DFT results

gas-phase reaction GeMe3(NEtMe) → GeHMe3 + MeN=CHMe
functional: transition-state theory on ωB97M-V//PBE0-D3(BJ)
remark: not checked against measurements
log10 k∞ (s⁻¹) at 200 °C: -21.3
log10 k∞ (s⁻¹) at 300 °C: -15.2
log10 k∞ (s⁻¹) at 400 °C: -10.9

gas-phase reaction Li(OEt) → LiH + MeCHO
functional: transition-state theory on r2SCAN-D4//PBE0-D3(BJ)
remark: not checked against measurements; the saddle lies below the separated products
log10 k∞ (s⁻¹) at 200 °C: -5.4
log10 k∞ (s⁻¹) at 300 °C: -1.4
log10 k∞ (s⁻¹) at 400 °C: 1.4

gas-phase reaction Hf(NHiPr)(NMe2)3 → HfH(NMe2)3 + HN=CMe2
functional: transition-state theory on CCSD(T)//PBE0-D3(BJ)
remark: not checked against measurements; the saddle lies below the separated products
log10 k∞ (s⁻¹) at 200 °C: -4.3
log10 k∞ (s⁻¹) at 300 °C: -1.3
log10 k∞ (s⁻¹) at 400 °C: 0.8

gas-phase reaction PH2(OH) → PH + H2O
functional: transition-state theory on ωB97M-V//PBE0-D3(BJ)
remark: not checked against measurements; the products need a change of spin
log10 k∞ (s⁻¹) at 200 °C: -16.6
log10 k∞ (s⁻¹) at 300 °C: -11.3
log10 k∞ (s⁻¹) at 400 °C: -7.6

gas-phase reaction SeHBr → Se + HBr
functional: transition-state theory on r2SCAN-D4//PBE0-D3(BJ)
remark: not checked against measurements; the products need a change of spin
log10 k∞ (s⁻¹) at 200 °C: -7.9
log10 k∞ (s⁻¹) at 300 °C: -4.2
log10 k∞ (s⁻¹) at 400 °C: -1.5

gas-phase reaction SiMe3(vinyl) → SiHMe3 + C2H2
functional: transition-state theory on ωB97M(2)//PBE0-D3(BJ)
remark: not checked against measurements
log10 k∞ (s⁻¹) at 200 °C: -27.7
log10 k∞ (s⁻¹) at 300 °C: -20.5
log10 k∞ (s⁻¹) at 400 °C: -15.4

gas-phase reaction ZrCp2(OiPr)2 → ZrCp2H(OiPr) + Me2CO
functional: transition-state theory on PBE0-D3(BJ)
remark: not checked against measurements
log10 k∞ (s⁻¹) at 200 °C: -9.1
log10 k∞ (s⁻¹) at 300 °C: -5.2
log10 k∞ (s⁻¹) at 400 °C: -2.4

gas-phase reaction SiMe3(NHiPr) → SiHMe3 + HN=CMe2
functional: transition-state theory on ωB97M-V//PBE0-D3(BJ)
remark: not checked against measurements
log10 k∞ (s⁻¹) at 200 °C: -22.5
log10 k∞ (s⁻¹) at 300 °C: -16.3
log10 k∞ (s⁻¹) at 400 °C: -12.0

the gas-phase reaction SiH3(NMe2) → SiH(NMe2) + H2
functional: transition-state theory on CCSD(T)//PBE0-D3(BJ)
remark: not checked against measurements
log10 k∞ (s⁻¹) at 200 °C: -15.0
log10 k∞ (s⁻¹) at 300 °C: -10.0
log10 k∞ (s⁻¹) at 400 °C: -6.5

the gas-phase reaction AlMe2(NMe2) → AlHMe2 + MeN=CH2
functional: transition-state theory on CCSD(T)//PBE0-D3(BJ)
remark: not checked against measurements; the saddle lies below the separated products
log10 k∞ (s⁻¹) at 200 °C: -5.3
log10 k∞ (s⁻¹) at 300 °C: -2.0
log10 k∞ (s⁻¹) at 400 °C: 0.3

gas-phase reaction AlCl2(NiPr2) → AlHCl2 + iPrN=CMe2
functional: transition-state theory on ωB97M-V//PBE0-D3(BJ)
remark: not checked against measurements; the saddle lies below the separated products
log10 k∞ (s⁻¹) at 200 °C: -0.9
log10 k∞ (s⁻¹) at 300 °C: 1.6
log10 k∞ (s⁻¹) at 400 °C: 3.4

gas-phase reaction Zr(OMe)3(OEt) → ZrH(OMe)3 + MeCHO
functional: transition-state theory on ωB97M-V
remark: not checked against measurements; the saddle lies below the separated products
log10 k∞ (s⁻¹) at 200 °C: -9.4
log10 k∞ (s⁻¹) at 300 °C: -5.4
log10 k∞ (s⁻¹) at 400 °C: -2.5